Relaxed structures from a DFT study of Zn at the coincidence interface of Rh(111) with Ta-terminated WC-type TaN(0001)

They can include metastable forms and reference structures, such as a clean host or a free molecule. Learned potentials proposed many of the starting structures, and made any amorphous part.

A periodic cell (N39Rh95Ta52Zn), relaxed in r2SCAN with the first 42 atoms held:
187
Lattice="10.7495 0 0 -5.3747 9.3093 0 -5.3747 3.1031 24.1894" pbc="T T T"
Rh 2.995 0.157 0.047
Rh 0.379 0.377 0.047
Rh -3.879 7.311 0.047
N 0.799 2.875 20.367
N 3.673 3.554 20.371
N -4.192 4.278 20.402
N -1.276 5.026 20.371
N 1.623 5.718 20.35
N -6.252 6.426 20.367
N -3.349 7.147 20.393
N -0.427 7.853 20.367
N 2.473 8.575 20.371
N -5.403 9.31 20.393
N -2.502 10.007 20.393
N 0.404 10.711 20.402
N -7.465 11.475 20.402
Ta 0.372 4.586 21.834
Ta 3.23 5.201 21.834
Ta 1.268 7.368 21.834
Ta -3.751 8.821 21.839
Ta 5.277 3.033 21.867
Ta -2.529 3.896 21.867
Ta -4.65 5.93 21.858
Ta -1.665 6.715 21.858
Ta -6.618 8.068 21.858
Ta -0.798 9.489 21.858
Ta -8.628 10.225 21.867
Ta -5.806 11.045 21.858
Ta -2.97 11.681 21.858
Rh 0.361 3.271 24.041
Rh 3.103 3.512 24.026
Rh -1.027 5.54 24.026
Rh 1.623 5.718 23.971
Rh -6.376 5.848 24.041
Rh 0.135 8.035 24.041
Rh -7.955 8.103 24.026
Rh -5.049 8.054 24.039
Rh -2.438 8.081 24.039
Rh -3.767 10.329 24.039
Rh -3.614 5.725 24.094
Rh -6.501 10.251 24.094
Rh -1.139 10.488 24.094
Rh 5.687 1.824 2.137
Rh 8.352 1.883 2.13
Rh 4.31 4.131 2.132
Rh -1.098 4.2 2.137
Rh 1.643 4.169 2.127
Rh 6.966 4.162 2.132
Rh 0.277 6.496 2.128
Rh 2.967 6.512 2.122
Rh 1.669 8.847 2.131
Rh 3.007 1.802 2.168
Rh 0.292 1.901 2.176
Rh -2.463 6.495 2.17
Rh 5.604 6.48 2.179
Rh -3.748 8.83 2.245
Rh -1.017 8.795 2.178
Rh 4.334 8.882 2.169
Rh -1.054 1.093 4.346
Rh 4.328 1.063 4.348
Rh 7.015 1.071 4.324
Rh -2.401 3.421 4.316
Rh 0.29 3.425 4.336
Rh 2.96 3.405 4.332
Rh 5.645 3.392 4.327
Rh -3.767 5.727 4.349
Rh -1.054 5.737 4.337
Rh 1.629 5.73 4.324
Rh 4.292 5.72 4.34
Rh 0.302 8.039 4.33
Rh 2.974 8.052 4.337
Rh 1.632 1.086 4.377
Rh -5.103 8.055 4.377
Rh -2.396 8.051 4.379
Rh -1.065 2.632 6.509
Rh 1.615 2.646 6.543
Rh 4.303 2.644 6.523
Rh 7.006 2.633 6.486
Rh -2.379 4.963 6.507
Rh 0.297 4.964 6.55
Rh 5.661 4.951 6.52
Rh -3.736 7.281 6.542
Rh -1.033 7.295 6.539
Rh 1.626 7.277 6.547
Rh 4.308 7.259 6.546
Rh -5.1 9.605 6.54
Rh -2.399 9.626 6.546
Rh 0.29 9.614 6.512
Rh 2.963 9.592 6.511
Rh 2.965 4.956 6.552
Rh 8.345 1.806 8.649
Zn 5.614 1.905 8.645
Rh 0.255 1.814 8.735
Rh 2.908 1.866 8.717
Rh -3.686 4.218 8.661
Rh -1.034 4.154 8.704
Rh 4.315 4.233 8.723
Rh -5.039 6.509 8.741
Rh -2.364 6.537 8.714
Rh -3.745 8.84 8.726
Rh 1.604 8.821 8.71
Rh 4.316 8.8 8.719
Rh -1.083 8.882 8.733
Rh 1.637 4.178 8.768
Rh 0.277 6.516 8.764
Rh 2.968 6.52 8.771
Rh -2.372 3.315 10.814
Rh 5.729 3.529 10.835
Rh 1.482 10.458 10.804
Rh 0.345 3.335 11.013
Rh 3.07 3.541 11.041
Rh -0.99 5.608 11.018
Rh -3.602 5.729 10.969
Rh 4.334 5.867 11.037
Rh -5.057 8.05 11.009
Rh -2.397 8.118 11.024
Rh 0.187 8.073 11.016
Rh 2.804 8.101 11.044
Rh -6.542 10.293 10.965
Rh -3.793 10.377 11.023
Rh -1.098 10.539 10.968
Rh 1.629 5.744 11.116
Ta -0.436 1.729 13.204
Ta 2.407 2.369 13.209
Ta 5.284 3.021 13.198
Ta -2.532 3.879 13.194
Ta 0.366 4.584 13.241
Ta 3.229 5.195 13.245
Ta -4.65 5.921 13.203
Ta -1.678 6.706 13.206
Ta 1.263 7.372 13.243
Ta 4.132 8.063 13.209
Ta -3.757 8.818 13.207
Ta -0.818 9.493 13.205
Ta 2.113 10.212 13.18
N -2.092 2.153 14.66
N 0.798 2.872 14.698
N 3.676 3.55 14.698
N -4.194 4.275 14.664
N -1.28 5.021 14.695
N 1.621 5.716 14.721
N 4.497 6.424 14.701
N -3.353 7.144 14.666
N -0.433 7.852 14.696
N 2.468 8.574 14.694
N -5.405 9.306 14.667
N -2.508 10.005 14.667
N 0.395 10.703 14.664
Ta 2.45 2.368 16.095
Ta 5.342 3.08 16.089
Ta -2.521 3.809 16.087
Ta 0.377 4.526 16.106
Ta 3.274 5.233 16.107
Ta -4.589 5.95 16.092
Ta -1.693 6.671 16.094
Ta 1.213 7.388 16.106
Ta -6.644 8.107 16.095
Ta -3.754 8.819 16.087
Ta -0.853 9.528 16.092
Ta 2.042 10.254 16.085
Ta -5.82 10.976 16.091
N 0.795 2.851 17.533
N 3.693 3.556 17.534
N -4.172 4.28 17.532
N -1.284 5.003 17.532
N 1.621 5.716 17.535
N -6.232 6.433 17.533
N -3.346 7.148 17.53
N -0.447 7.865 17.532
N 2.457 8.59 17.533
N -5.404 9.303 17.531
N -2.509 10.008 17.531
N 0.388 10.725 17.532
N -7.474 11.452 17.531
Ta 5.343 3.082 18.977
Ta -2.52 3.813 18.976
Ta 0.378 4.528 18.964
Ta 3.275 5.234 18.964
Ta -4.588 5.952 18.972
Ta -1.692 6.673 18.97
Ta 1.215 7.39 18.964
Ta -6.642 8.109 18.97
Ta -3.752 8.82 18.971
Ta -0.851 9.53 18.972
Ta -8.705 10.256 18.976
Ta -5.818 10.978 18.972
Ta -2.923 11.678 18.97

A periodic cell (N39Rh95Ta52Zn), relaxed in r2SCAN with the first 42 atoms held:
187
Lattice="10.7495 0 0 -5.3747 9.3093 0 -5.3747 3.1031 24.1894" pbc="T T T"
Rh 2.995 0.157 0.047
Rh 0.379 0.377 0.047
Rh -3.879 7.311 0.047
N 0.799 2.875 20.367
N 3.673 3.554 20.371
N -4.192 4.278 20.402
N -1.276 5.026 20.371
N 1.623 5.718 20.35
N -6.252 6.426 20.367
N -3.349 7.147 20.393
N -0.427 7.853 20.367
N 2.473 8.575 20.371
N -5.403 9.31 20.393
N -2.502 10.007 20.393
N 0.404 10.711 20.402
N -7.465 11.475 20.402
Ta 0.372 4.586 21.834
Ta 3.23 5.201 21.834
Ta 1.268 7.368 21.834
Ta -3.751 8.821 21.839
Ta 5.277 3.033 21.867
Ta -2.529 3.896 21.867
Ta -4.65 5.93 21.858
Ta -1.665 6.715 21.858
Ta -6.618 8.068 21.858
Ta -0.798 9.489 21.858
Ta -8.628 10.225 21.867
Ta -5.806 11.045 21.858
Ta -2.97 11.681 21.858
Rh 0.361 3.271 24.041
Rh 3.103 3.512 24.026
Rh -1.027 5.54 24.026
Rh 1.623 5.718 23.971
Rh -6.376 5.848 24.041
Rh 0.135 8.035 24.041
Rh -7.955 8.103 24.026
Rh -5.049 8.054 24.039
Rh -2.438 8.081 24.039
Rh -3.767 10.329 24.039
Rh -3.614 5.725 24.094
Rh -6.501 10.251 24.094
Rh -1.139 10.488 24.094
Rh 5.682 1.815 2.13
Rh 8.347 1.873 2.132
Rh 4.303 4.122 2.13
Rh -1.097 4.189 2.14
Rh 1.632 4.166 2.12
Rh 6.962 4.151 2.137
Rh 0.273 6.484 2.121
Rh 2.961 6.505 2.123
Rh 1.663 8.838 2.132
Rh 3 1.795 2.172
Rh 0.286 1.894 2.175
Rh -2.464 6.489 2.175
Rh 5.596 6.473 2.177
Rh -3.756 8.823 2.242
Rh -1.019 8.784 2.175
Rh 4.329 8.873 2.169
Rh 4.315 1.048 4.343
Rh -1.062 1.079 4.349
Rh 7.005 1.055 4.325
Rh -2.413 3.403 4.327
Rh 0.276 3.415 4.332
Rh 2.955 3.387 4.336
Rh 5.639 3.383 4.316
Rh -3.773 5.712 4.343
Rh -1.062 5.722 4.339
Rh 1.619 5.715 4.325
Rh 4.281 5.708 4.339
Rh 0.292 8.029 4.338
Rh 2.965 8.038 4.338
Rh 1.622 1.074 4.376
Rh -5.111 8.042 4.378
Rh -2.405 8.028 4.365
Rh -1.07 2.611 6.515
Rh 4.288 2.626 6.507
Rh 6.987 2.616 6.484
Rh -2.391 4.949 6.516
Rh 0.281 4.939 6.55
Rh 5.653 4.937 6.508
Rh 4.298 7.244 6.545
Rh -3.745 7.266 6.534
Rh -1.055 7.277 6.54
Rh -5.106 9.59 6.543
Rh -2.416 9.607 6.534
Rh 0.265 9.602 6.517
Rh 2.953 9.573 6.513
Rh 1.606 2.622 6.551
Rh 2.949 4.938 6.552
Rh 1.612 7.256 6.553
Rh 0.217 1.79 8.729
Rh 8.307 1.782 8.665
Zn 2.905 1.877 8.749
Rh 5.614 1.878 8.652
Rh -1.044 4.129 8.714
Rh 4.32 4.213 8.709
Rh 7.037 4.177 8.656
Rh -2.387 6.52 8.714
Rh 5.697 6.493 8.734
Rh -3.769 8.816 8.723
Rh 1.57 8.815 8.718
Rh 4.301 8.779 8.717
Rh -1.1 8.866 8.73
Rh 1.614 4.175 8.77
Rh 0.258 6.495 8.771
Rh 2.955 6.499 8.768
Rh -2.383 3.276 10.823
Rh 5.708 3.477 10.817
Rh 1.471 10.381 10.844
Rh 0.347 3.302 11.023
Rh 3.054 3.54 11.044
Rh -1.007 5.564 11.031
Rh -3.619 5.683 10.961
Rh 4.337 5.824 11.02
Rh -5.072 8.017 11.019
Rh 0.154 8.018 11.033
Rh -2.419 8.094 11.008
Rh 2.795 8.059 11.025
Rh -6.557 10.258 10.976
Rh -3.814 10.336 11.024
Rh -1.163 10.519 10.967
Rh 1.613 5.723 11.12
Ta -0.427 1.73 13.204
Ta 2.414 2.365 13.209
Ta 5.29 3.037 13.198
Ta -2.527 3.895 13.197
Ta 0.368 4.586 13.242
Ta 3.232 5.197 13.242
Ta -4.641 5.932 13.205
Ta -1.667 6.721 13.205
Ta 1.273 7.377 13.245
Ta 4.132 8.07 13.207
Ta -3.753 8.824 13.207
Ta -0.787 9.501 13.196
Ta 2.121 10.236 13.202
N -2.084 2.166 14.668
N 0.804 2.874 14.699
N 3.678 3.554 14.695
N -4.187 4.286 14.667
N -1.274 5.027 14.696
N 1.625 5.72 14.72
N 4.501 6.429 14.698
N -3.346 7.15 14.666
N -0.427 7.859 14.696
N 2.475 8.579 14.699
N -5.4 9.311 14.665
N -2.5 10.007 14.665
N 0.406 10.713 14.668
Ta 2.455 2.372 16.094
Ta 5.347 3.086 16.09
Ta -2.515 3.816 16.09
Ta 0.382 4.53 16.106
Ta 3.277 5.237 16.106
Ta -4.585 5.956 16.092
Ta -1.688 6.676 16.094
Ta 1.217 7.393 16.107
Ta -6.64 8.111 16.095
Ta -3.749 8.823 16.086
Ta -0.848 9.534 16.091
Ta 2.048 10.259 16.091
Ta -5.815 10.98 16.092
N 0.799 2.854 17.533
N 3.696 3.559 17.533
N -4.169 4.284 17.533
N -1.281 5.006 17.533
N 1.625 5.719 17.535
N -6.23 6.436 17.533
N -3.343 7.151 17.531
N -0.444 7.868 17.533
N 2.46 8.592 17.534
N -5.401 9.305 17.531
N -2.506 10.011 17.53
N 0.391 10.729 17.533
N -7.471 11.456 17.533
Ta 5.344 3.084 18.977
Ta -2.518 3.814 18.977
Ta 0.379 4.529 18.963
Ta 3.276 5.235 18.964
Ta -4.586 5.954 18.972
Ta -1.69 6.675 18.97
Ta 1.216 7.391 18.964
Ta -6.641 8.11 18.97
Ta -3.751 8.822 18.971
Ta -0.849 9.532 18.972
Ta -8.703 10.258 18.978
Ta -5.816 10.979 18.972
Ta -2.922 11.68 18.97

A periodic cell (N39Rh95Ta52Zn), relaxed in r2SCAN with the first 42 atoms held:
187
Lattice="10.7495 0 0 -5.3747 9.3093 0 -5.3747 3.1031 24.1894" pbc="T T T"
Rh 2.995 0.157 0.047
Rh 0.379 0.377 0.047
Rh -3.879 7.311 0.047
N 0.799 2.875 20.367
N 3.673 3.554 20.371
N -4.192 4.278 20.402
N -1.276 5.026 20.371
N 1.623 5.718 20.35
N -6.252 6.426 20.367
N -3.349 7.147 20.393
N -0.427 7.853 20.367
N 2.473 8.575 20.371
N -5.403 9.31 20.393
N -2.502 10.007 20.393
N 0.404 10.711 20.402
N -7.465 11.475 20.402
Ta 0.372 4.586 21.834
Ta 3.23 5.201 21.834
Ta 1.268 7.368 21.834
Ta -3.751 8.821 21.839
Ta 5.277 3.033 21.867
Ta -2.529 3.896 21.867
Ta -4.65 5.93 21.858
Ta -1.665 6.715 21.858
Ta -6.618 8.068 21.858
Ta -0.798 9.489 21.858
Ta -8.628 10.225 21.867
Ta -5.806 11.045 21.858
Ta -2.97 11.681 21.858
Rh 0.361 3.271 24.041
Rh 3.103 3.512 24.026
Rh -1.027 5.54 24.026
Rh 1.623 5.718 23.971
Rh -6.376 5.848 24.041
Rh 0.135 8.035 24.041
Rh -7.955 8.103 24.026
Rh -5.049 8.054 24.039
Rh -2.438 8.081 24.039
Rh -3.767 10.329 24.039
Rh -3.614 5.725 24.094
Rh -6.501 10.251 24.094
Rh -1.139 10.488 24.094
Rh 5.686 1.821 2.131
Rh 8.351 1.878 2.138
Rh 4.31 4.126 2.133
Rh -1.095 4.199 2.138
Rh 1.64 4.169 2.12
Rh 6.966 4.158 2.133
Rh 0.278 6.488 2.12
Rh 2.968 6.508 2.122
Rh 1.67 8.842 2.13
Rh 3.008 1.8 2.167
Rh 0.297 1.895 2.181
Rh -2.461 6.489 2.168
Rh 5.604 6.476 2.178
Rh -3.747 8.824 2.243
Rh -1.014 8.79 2.18
Rh 4.336 8.876 2.168
Rh -1.052 1.085 4.347
Rh 4.328 1.054 4.345
Rh 7.021 1.066 4.315
Rh -2.402 3.413 4.324
Rh 0.291 3.421 4.337
Rh 2.966 3.395 4.338
Rh 5.645 3.388 4.327
Rh -3.763 5.723 4.349
Rh -1.054 5.727 4.331
Rh 1.629 5.724 4.323
Rh 4.294 5.716 4.338
Rh 0.304 8.037 4.335
Rh 2.976 8.045 4.337
Rh 1.627 1.085 4.367
Rh -5.099 8.049 4.377
Rh -2.392 8.046 4.375
Rh -1.059 2.618 6.516
Rh 1.613 2.631 6.542
Rh 4.298 2.633 6.519
Rh 7.004 2.618 6.483
Rh 5.665 4.949 6.517
Rh -2.376 4.958 6.508
Rh 0.292 4.954 6.542
Rh -3.728 7.278 6.545
Rh -1.034 7.286 6.537
Rh 1.627 7.272 6.548
Rh 4.313 7.257 6.545
Rh -5.091 9.598 6.537
Rh -2.395 9.613 6.545
Rh 0.284 9.608 6.511
Rh 2.965 9.587 6.508
Rh 2.963 4.954 6.551
Rh 0.265 1.802 8.734
Rh 8.326 1.796 8.656
Rh 2.937 1.877 8.723
Rh 5.623 1.903 8.66
Rh -3.687 4.191 8.661
Rh -1.027 4.152 8.706
Rh 4.327 4.214 8.718
Rh -5.03 6.506 8.74
Rh -2.363 6.517 8.708
Rh -3.748 8.828 8.723
Rh 1.6 8.819 8.71
Rh 4.323 8.793 8.717
Rh 1.634 4.174 8.768
Rh 0.29 6.49 8.76
Rh 2.974 6.514 8.768
Zn -1.063 8.876 8.758
Rh -2.355 3.306 10.816
Rh 5.74 3.517 10.836
Rh 1.509 10.411 10.822
Rh 0.355 3.33 11.016
Rh 3.067 3.545 11.042
Rh -0.986 5.61 11.016
Rh -3.597 5.72 10.971
Rh 4.345 5.842 11.022
Rh -5.052 8.038 11.022
Rh -2.39 8.129 11.037
Rh 0.184 8.059 11.014
Rh 2.812 8.076 11.03
Rh -6.536 10.28 10.959
Rh -3.783 10.374 11.015
Rh -1.1 10.562 10.995
Rh 1.63 5.736 11.119
Ta -0.436 1.728 13.202
Ta 2.402 2.369 13.21
Ta 5.274 3.03 13.2
Ta -2.539 3.88 13.197
Ta 0.364 4.582 13.242
Ta 3.23 5.198 13.245
Ta -4.649 5.919 13.205
Ta -1.677 6.699 13.21
Ta 1.264 7.371 13.237
Ta 4.129 8.068 13.208
Ta -3.755 8.813 13.205
Ta -0.807 9.484 13.206
Ta 2.114 10.225 13.195
N -2.091 2.158 14.665
N 0.797 2.871 14.698
N 3.671 3.553 14.699
N -4.196 4.278 14.669
N -1.281 5.019 14.697
N 1.619 5.718 14.72
N 4.496 6.426 14.7
N -3.354 7.144 14.666
N -0.435 7.849 14.698
N 2.468 8.572 14.696
N -5.405 9.307 14.665
N -2.505 10.003 14.665
N 0.393 10.705 14.665
Ta 2.449 2.368 16.095
Ta 5.34 3.081 16.091
Ta -2.522 3.81 16.09
Ta 0.376 4.526 16.106
Ta 3.273 5.234 16.107
Ta -4.59 5.951 16.093
Ta -1.694 6.671 16.095
Ta 1.212 7.388 16.105
Ta -6.644 8.108 16.095
Ta -3.754 8.819 16.086
Ta -0.854 9.529 16.093
Ta 2.041 10.254 16.088
Ta -5.82 10.976 16.092
N 0.794 2.851 17.533
N 3.692 3.557 17.534
N -4.173 4.28 17.533
N -1.285 5.003 17.533
N 1.621 5.717 17.535
N -6.233 6.434 17.533
N -3.347 7.148 17.531
N -0.447 7.864 17.533
N 2.456 8.59 17.533
N -5.404 9.303 17.531
N -2.51 10.008 17.531
N 0.388 10.726 17.533
N -7.475 11.452 17.532
Ta 5.343 3.082 18.977
Ta -2.52 3.813 18.977
Ta 0.378 4.528 18.964
Ta 3.274 5.234 18.964
Ta -4.588 5.953 18.972
Ta -1.692 6.673 18.97
Ta 1.214 7.39 18.964
Ta -6.642 8.109 18.97
Ta -3.753 8.82 18.971
Ta -0.851 9.53 18.972
Ta -8.705 10.257 18.977
Ta -5.818 10.978 18.972
Ta -2.924 11.679 18.97

A periodic cell (N39Rh95Ta52Zn), relaxed in r2SCAN with the first 42 atoms held:
187
Lattice="10.7495 0 0 -5.3747 9.3093 0 -5.3747 3.1031 24.1894" pbc="T T T"
Rh 2.995 0.157 0.047
Rh 0.379 0.377 0.047
Rh -3.879 7.311 0.047
N 0.799 2.875 20.367
N 3.673 3.554 20.371
N -4.192 4.278 20.402
N -1.276 5.026 20.371
N 1.623 5.718 20.35
N -6.252 6.426 20.367
N -3.349 7.147 20.393
N -0.427 7.853 20.367
N 2.473 8.575 20.371
N -5.403 9.31 20.393
N -2.502 10.007 20.393
N 0.404 10.711 20.402
N -7.465 11.475 20.402
Ta 0.372 4.586 21.834
Ta 3.23 5.201 21.834
Ta 1.268 7.368 21.834
Ta -3.751 8.821 21.839
Ta 5.277 3.033 21.867
Ta -2.529 3.896 21.867
Ta -4.65 5.93 21.858
Ta -1.665 6.715 21.858
Ta -6.618 8.068 21.858
Ta -0.798 9.489 21.858
Ta -8.628 10.225 21.867
Ta -5.806 11.045 21.858
Ta -2.97 11.681 21.858
Rh 0.361 3.271 24.041
Rh 3.103 3.512 24.026
Rh -1.027 5.54 24.026
Rh 1.623 5.718 23.971
Rh -6.376 5.848 24.041
Rh 0.135 8.035 24.041
Rh -7.955 8.103 24.026
Rh -5.049 8.054 24.039
Rh -2.438 8.081 24.039
Rh -3.767 10.329 24.039
Rh -3.614 5.725 24.094
Rh -6.501 10.251 24.094
Rh -1.139 10.488 24.094
Rh 5.684 1.808 2.129
Rh 8.347 1.871 2.13
Rh 4.307 4.116 2.13
Rh 6.964 4.146 2.133
Rh -1.102 4.188 2.134
Rh 1.632 4.163 2.127
Rh 0.271 6.478 2.121
Rh 2.964 6.498 2.12
Rh 1.664 8.831 2.135
Rh 3.004 1.787 2.174
Rh 0.286 1.887 2.184
Rh -2.464 6.478 2.17
Rh 5.601 6.466 2.177
Rh -3.751 8.813 2.243
Rh -1.019 8.776 2.176
Rh 4.331 8.867 2.167
Rh 4.317 1.04 4.337
Rh 7.01 1.043 4.321
Rh -1.056 1.074 4.337
Rh -2.41 3.394 4.327
Rh 0.284 3.406 4.338
Rh 2.959 3.38 4.335
Rh 5.642 3.369 4.325
Rh -3.769 5.704 4.346
Rh -1.06 5.715 4.341
Rh 1.623 5.705 4.321
Rh 4.287 5.698 4.337
Rh 0.299 8.021 4.338
Rh 2.969 8.029 4.334
Rh 1.626 1.064 4.376
Rh -5.107 8.03 4.377
Rh -2.399 8.025 4.378
Rh -1.07 2.593 6.512
Rh 1.601 2.617 6.546
Rh 4.289 2.611 6.508
Rh 6.996 2.594 6.488
Rh -2.386 4.936 6.518
Rh 2.95 4.932 6.546
Rh 5.656 4.925 6.513
Rh 1.626 7.248 6.548
Rh 4.298 7.235 6.543
Rh -3.741 7.254 6.54
Rh -5.108 9.579 6.534
Rh -2.408 9.595 6.538
Rh 0.28 9.588 6.521
Rh 2.963 9.563 6.5
Rh 0.285 4.935 6.55
Rh -1.035 7.267 6.552
Rh 0.242 1.771 8.732
Rh 2.925 1.841 8.711
Rh 8.317 1.762 8.653
Rh 5.599 1.88 8.656
Rh -1.049 4.106 8.721
Rh 4.32 4.18 8.71
Rh 7.049 4.154 8.663
Rh -2.377 6.499 8.722
Rh 5.702 6.471 8.733
Rh -3.76 8.804 8.723
Rh -1.1 8.848 8.741
Zn 1.58 8.762 8.713
Rh 4.32 8.755 8.71
Rh 1.62 4.151 8.766
Rh 0.262 6.458 8.775
Rh 2.981 6.463 8.763
Rh -2.386 3.234 10.847
Rh 5.72 3.446 10.822
Rh 1.485 10.317 10.814
Rh 0.337 3.29 11.022
Rh 3.047 3.497 11.02
Rh -1.022 5.532 11.041
Rh -3.623 5.658 10.963
Rh 4.347 5.78 11.021
Rh -5.077 7.996 11.019
Rh 2.805 8.033 11.009
Rh -2.427 8.067 11.011
Rh -6.558 10.229 10.966
Rh -3.804 10.335 11.011
Rh -1.12 10.482 10.96
Rh 1.61 5.706 11.122
Rh 0.131 7.967 11.062
Ta -0.442 1.736 13.199
Ta 2.403 2.368 13.206
Ta 5.28 3.048 13.197
Ta -2.527 3.906 13.201
Ta 0.368 4.585 13.244
Ta 3.232 5.199 13.244
Ta -4.642 5.941 13.205
Ta -1.658 6.726 13.206
Ta 1.275 7.379 13.247
Ta 4.119 8.076 13.199
Ta -3.758 8.824 13.204
Ta -0.798 9.508 13.208
Ta 2.111 10.253 13.19
N -2.087 2.173 14.666
N 0.798 2.875 14.697
N 3.672 3.558 14.698
N -4.191 4.291 14.666
N -1.275 5.031 14.699
N 1.622 5.723 14.722
N 4.497 6.433 14.696
N -3.348 7.155 14.665
N -0.426 7.861 14.7
N 2.471 8.59 14.695
N -5.404 9.313 14.662
N -2.505 10.01 14.665
N 0.399 10.72 14.668
Ta 2.451 2.374 16.094
Ta 5.343 3.089 16.09
Ta -2.518 3.82 16.091
Ta 0.379 4.533 16.107
Ta 3.275 5.24 16.106
Ta -4.587 5.959 16.092
Ta -1.69 6.68 16.095
Ta 1.215 7.396 16.107
Ta -6.642 8.115 16.092
Ta -3.752 8.825 16.086
Ta -0.851 9.537 16.093
Ta 2.045 10.264 16.088
Ta -5.818 10.982 16.09
N 0.796 2.855 17.533
N 3.693 3.561 17.534
N -4.171 4.286 17.533
N -1.282 5.009 17.534
N 1.623 5.721 17.535
N -6.232 6.439 17.532
N -3.344 7.153 17.531
N -0.445 7.871 17.533
N 2.459 8.595 17.533
N -5.403 9.308 17.53
N -2.508 10.013 17.531
N 0.389 10.731 17.533
N -7.473 11.458 17.533
Ta 5.343 3.085 18.977
Ta -2.519 3.816 18.977
Ta 0.379 4.53 18.964
Ta 3.275 5.237 18.964
Ta -4.587 5.955 18.972
Ta -1.691 6.676 18.97
Ta 1.216 7.392 18.964
Ta -6.641 8.112 18.969
Ta -3.752 8.823 18.97
Ta -0.85 9.533 18.972
Ta -8.704 10.259 18.977
Ta -5.817 10.98 18.971
Ta -2.923 11.681 18.97
